First-principles data

Calculations on V$_{2}$MoSiO$_{6}$ (space group P1, No. 1) with r2SCAN+U and HSE06 (remark: signs depend on the cell's orientation) yield a piezoelectric strain coefficient (d21) of -1.9 pC/N, a piezoelectric strain coefficient (d22) of 2.7 pC/N, a piezoelectric strain coefficient (d23) of -0.6 pC/N, a piezoelectric strain coefficient (d24) of 4.6 pC/N, a piezoelectric strain coefficient (d25) of 3.9 pC/N and a piezoelectric strain coefficient (d26) of 0.4 pC/N.